Simulation summary

formula & symmetry & system & theory & remark & result \\
\hline
indium gallium zinc oxide & P2/m, No. 10 & selenium replacing oxygen, cation-ordered model, O sublattice site surrounded by 2 Ga + 2 Zn at 2.03 Å on average, spin moment 1 μB at charge +1 and 0 μB at charge 0, higher-energy local minimum at charge 0 & hybrid DFT (HSE06) & one charge is never the lowest (negative U); such barriers missed their lab check, and real ones can be far lower & classical capture barrier from the configuration-coordinate curves (electron capture at charge +1) 0.29 eV; Marcus capture barrier (electron capture at charge +1) 0.36 eV; classical capture barrier from the configuration-coordinate curves (hole capture at charge 0) 0.12 eV; Marcus capture barrier (hole capture at charge 0) 0.08 eV \\
baddeleyite-type hafnium(IV) oxide & - & ruthenium replacing hafnium, M_tot = 1 μ_B at q = -1, M_tot = 0 μ_B at q = -2 & DD-r²SCAN & such barriers missed their lab check, and real ones can be far lower & classical capture barrier from the configuration-coordinate curves (electron capture at charge -1) 0.32 eV; Marcus capture barrier (electron capture at charge -1) 0.27 eV \\
beta-gallium sesquioxide & - & nitrogen replacing oxygen, 4-fold Ga-coordinated O site, mean distance 2.01 Å, total magnetic moment 1 μB for q = 0 and 0 μB for q = -1, metastable configuration for q = 0 & DD-r²SCAN & such barriers missed their lab check, and real ones can be far lower & classical capture barrier from the configuration-coordinate curves (electron capture at charge 0) 0.29 eV; Marcus capture barrier (electron capture at charge 0) 0.35 eV \\
4H-carborundum & - & palladium replacing silicon, hexagonal Si site, spin moment 2 μB in charge state 0 and 3 μB in charge state -1 & DFT (r2SCAN) & from an extrapolated curve; such barriers missed their lab check, and real ones can be far lower & classical capture barrier from the configuration-coordinate curves (hole capture at charge -1) 1.12 eV \\
zinc-blende SiGe & F-43m & S on Si's site, an ordered alloy, net spin 0 μB at charge +2 and 1 μB at charge +1 & hybrid DFT (HSE06) & such barriers missed their lab check, and real ones can be far lower & classical capture barrier from the configuration-coordinate curves (hole capture at charge +1) 1.23 eV; Marcus capture barrier (hole capture at charge +1) 1.17 eV \\
β-trisilicon tetranitride & - & rhenium replacing silicon, spin-polarized, total moment 1 μB at charge state -4 and 2 μB at charge state -5, not the lowest-energy structure but a metastable one at charge state -5 & HISS & one charge is never the lowest (negative U); an unsure charge correction; such barriers missed their lab check, and real ones can be far lower & classical capture barrier from the configuration-coordinate curves (electron capture at charge -4) 0.12 eV; Marcus capture barrier (electron capture at charge -4) 0.12 eV \\
monoclinic zirconium(IV) oxide & - & indium replacing zirconium, M_tot = 1 μ_B at q = 0, M_tot = 0 μ_B at q = -1 & DD-r²SCAN & the same atoms are lower as another defect; such barriers missed their lab check, and real ones can be far lower & classical capture barrier from the configuration-coordinate curves (electron capture at charge 0) 1.82 eV \\
alpha-Al2O3 & R-3c & Ga on Al's site, net spin 0 μB at charge 0 and 1 μB at charge -1 & DFT (r2SCAN) & one charge is never the lowest (negative U); from an extrapolated curve; such barriers missed their lab check, and real ones can be far lower & classical capture barrier from the configuration-coordinate curves (electron capture at charge 0) 0.33 eV; Marcus capture barrier (electron capture at charge 0) 0.35 eV \\
diamond cubic elemental silicon & - & interstitial nitrogen atom next to substitutional antimony, M_tot = 0 μ_B at q = +2, M_tot = 1 μ_B at q = +1 & DD-r²SCAN & such barriers missed their lab check, and real ones can be far lower & classical capture barrier from the configuration-coordinate curves (hole capture at charge +1) 0.01 eV; Marcus capture barrier (hole capture at charge +1) 0.00 eV \\
α-quartz SiO2 & P3221 & interstitial N, net spin 0 μB at charge +1 and 1 μB at charge 0 & HISS & such barriers missed their lab check, and real ones can be far lower & classical capture barrier from the configuration-coordinate curves (hole capture at charge 0) 0.23 eV; Marcus capture barrier (hole capture at charge 0) 0.20 eV \\
wurtzite gallium mononitride & - & potassium replacing gallium, M_tot = 1 μ_B at q = +1, M_tot = 2 μ_B at q = 0 & HISS & the spin is unsure; may be a broken-symmetry spin state; such barriers missed their lab check, and real ones can be far lower & classical capture barrier from the configuration-coordinate curves (hole capture at charge 0) 0.07 eV; Marcus capture barrier (hole capture at charge 0) 0.06 eV \\
zinc-blende ZnS & F-43m, No. 216 & tin replacing zinc, M_tot = 0 μ_B at q = +2, M_tot = 1 μ_B at q = +1 & hybrid DFT (HSE06) & from an extrapolated curve; such barriers missed their lab check, and real ones can be far lower & classical capture barrier from the configuration-coordinate curves (electron capture at charge +2) 0.45 eV \\